First-principles data

Mo3 Se2 Sn1 Te6 (Cm, monoclinic) / r2SCAN+rVV10 / density of states within about 0.4 eV of the Fermi level: 0.304 states/eV per atom
Br1 Fe2 P1 (P4mm, tetragonal), alternating spin-up and spin-down (100) planes / PBE+D3(BJ) / density of states within about 0.4 eV of the Fermi level: 0.893 states/eV per atom / spin polarisation near the Fermi level: -13.59 % / largest spin moment on one atom: 1.896 μB / energy relative to the ferromagnetic start: 72.30 meV per Fe atom
Hf1 N3 Zr2 (C2/m, monoclinic), +6.75% shear deformation between [100] and [010] / DFT-r2SCAN / density of states within about 0.4 eV of the Fermi level: 0.297 states/eV per atom
Nb1 S3 Se5 W3 (Cm, monoclinic), ε_[001] = -1.5%, uniaxial / RPBE (remark: doubtful) / density of states within about 0.4 eV of the Fermi level: 0.269 states/eV per atom